According to r2SCAN on HSE06 geometries, the fluorine–vacancy complex (F_O–Vac_O) in monoclinic zirconia (space group No. 14) (charge 0, spin 1/2, on the O site with 4 Zr at a mean 2.21 Å and the O site with 3 Zr at a mean 2.09 Å, about C1 symmetry, nucleus: Zr with 7 O at 2.04 to 2.29 Å, 5.81 Å from the atom with the most spin) (remark: hardly checked against measurements for such a metal; much of the isotropic part may be the PAW potential's error; the isotropic part is numerically unsure by about 3 MHz; the orbital term is left out, and may be large; the isotropic part lacks core polarization; in a test radical the isotropic part was over 25% off the all-electron value) has an isotropic ⁹¹Zr hyperfine coupling a of -8.14 MHz.
According to r2SCAN on HSE06 geometries, nitrogen in an interstitial position (N_i) in HZO (HfZrO4) (space group No. 7) (polar orthorhombic phase, Hf and Zr in alternate (001) planes, charge 0, spin 1/2, about C1 symmetry, nucleus: Zr with 7 O at 2.02 to 2.25 Å and 1 N at 2.89 Å, 2.89 Å from the atom with the most spin) (remark: the isotropic part is numerically unsure by about 3 MHz; the isotropic part lacks core polarization; in a test radical the isotropic part was over 25% off the all-electron value) has an isotropic ⁹¹Zr hyperfine coupling a of -5.55 MHz.